{"formula": "non-crystalline InGaZnO4 formed by cooling at 270 kelvin per picosecond", "case": "O atom (neighbours Ga at 1.85 Å (which has 4 O), Zn at 1.91 Å (4 O), Zn at 1.97 Å (4 O)), defect-free, melt-quenched sample 1, broadened by 1 eV, energy scale aligned to the experimental peak of ZnO", "xc": "r2SCAN with a full core hole", "remark": "such values missed their lab check; a learned potential made the glass", "onset of the O K-edge absorption (where the cross-section reaches 0.25 Mb) [eV]": 531.71, "centroid of the O K-edge absorption (over 528 to 548 eV) [eV]": 538.40, "peak energy of the O K-edge absorption (1st of 2 peaks) [eV]": 535.6, "peak energy of the O K-edge absorption (2nd of 2 peaks) [eV]": 540.8}